First-principles data

crystal & symmetry & case & method & remark & result \\
\hline
baddeleyite-type HfO2 & - & La_Hf–W_Hf center, in its lowest form at each charge & DD-r²SCAN & not checked against measurements & relaxation volume (charge 0) 8.5 Å³ \\
CoSi2 & Fm-3m & hydrogen trapped by the cobalt vacancy, H next to 2 Si & r²SCAN & rough, from a coarse k-mesh & relaxation volume -1.3 Å³ \\